m-hafnium oxide, C_O-Sn_Hf associate, 3-fold Hf-coordinated O site, mean distance 2.08 Å, total magnetic moment 1 μB for q = +3 and 0 μB for q = +2; HSE06 (remark: it has rearranged away from the named sites; one charge is never the lowest (negative U); such values missed their lab check); relaxation energy (charge +3, from the geometry of charge +2) 1.19 eV; Huang Rhys factor (charge +3, from the geometry of charge +2) 30; effective phonon energy (charge +3, along the +3/+2 configuration coordinate) 34 meV; relaxation energy (charge +2, from the geometry of charge +3) 1.40 eV; Huang Rhys factor (charge +2, from the geometry of charge +3) 31; effective phonon energy (charge +2, along the +3/+2 configuration coordinate) 40 meV
c-indium oxide, Zn_In-V_In associate, 6-fold O-coordinated In site (mean distance 2.18 Å) and 6-fold O-coordinated In site (mean distance 2.19 Å), total magnetic moment 0 μB for q = -2 and 1 μB for q = -3, metastable configuration for q = -2; HSE06 (remark: one charge is never the lowest (negative U); a lower electronic state was found; the pair isn't bound at some charges; from an extrapolated curve; such values missed their lab check); relaxation energy (charge -3, from the geometry of charge -2) 3.99 eV